Simulation summary

Q: What does r2SCAN+rVV10 give for C2H8ONI (P-1, No. 2)?
A: The computed minimum vertical band gap in the presence of SOC is 4.46 eV.

Task: estimate the r2SCAN+rVV10 result for Tl2(OH)Br (P2_1/m, No. 11).
Answer: computed minimum vertical band gap in the presence of SOC 2.13 eV

Task: estimate the r2SCAN+rVV10 result for BaZnOTe (Cmcm).
Answer: computed minimum vertical band gap in the presence of SOC 1.85 eV

Task: estimate the r2SCAN+rVV10 result for SbOF (Pnma).
Answer: computed minimum vertical band gap in the presence of SOC 3.27 eV

Q: What does r2SCAN give for Rb2SbO(OH)5 (P-1, No. 2)?
A: The computed minimum vertical band gap in the presence of SOC is 3.87 eV.

Q: What does r2SCAN give for Pb2BrF3 (C2/m, No. 12)?
A: The computed minimum vertical band gap in the presence of SOC is 3.75 eV.

Task: estimate the r2SCAN result for BaSn2O3 (C2/c, No. 15).
Answer: computed minimum vertical band gap in the presence of SOC 1.79 eV

Q: What does r2SCAN+rVV10 give for BeGa2I4 (Cm, No. 8)?
A: The computed minimum vertical band gap in the presence of SOC is 2.59 eV.

Q: What does r2SCAN give for Mg3HfZr2N6 (C2/m, No. 12)?
A: The computed minimum vertical band gap in the presence of SOC is 1.79 eV.

Q: What does r2SCAN+rVV10 give for Pa2Sn2Se7 (Imm2, No. 44)?
A: The computed minimum vertical band gap in the presence of SOC is 0.44 eV.

Q: What does r2SCAN give for NaGa(TeO3)2 (Pbca, No. 61)?
A: The computed minimum vertical band gap in the presence of SOC is 3.56 eV.

Q: What does r2SCAN+rVV10 give for TlAg2GaSe4 (I-4, No. 82)?
A: The computed minimum vertical band gap in the presence of SOC is 0.06 eV.

Task: estimate the r2SCAN+rVV10 result for RuW2Te4 (P1, No. 1).
Answer: computed minimum vertical band gap in the presence of SOC 0.35 eV

Q: What does r2SCAN+rVV10 give for TlYZnSe3 (Cmcm)?
A: The computed minimum vertical band gap in the presence of SOC is 2.29 eV.

Task: estimate the r2SCAN+rVV10 result for Sr6Te5 (C2/m, No. 12).
Answer: computed minimum vertical band gap in the presence of SOC 0.42 eV

Q: What does r2SCAN give for Li8ThO6 (R-3, No. 148)?
A: The computed minimum vertical band gap in the presence of SOC is 5.28 eV.